First-principles data

compound & symmetry & system & functional & S (undoped, T = 300 K) [μV/K] \\
\hline
Hg1 Na2 Sn1 & Cmcm & temperature: 300 & a constant relaxation time in r2SCAN with spin-orbit coupling & 11 \\
Hg2 Na2 Te3 & R$\bar{3}$m & temperature: 300 & a constant relaxation time in r2SCAN with spin-orbit coupling & -82 \\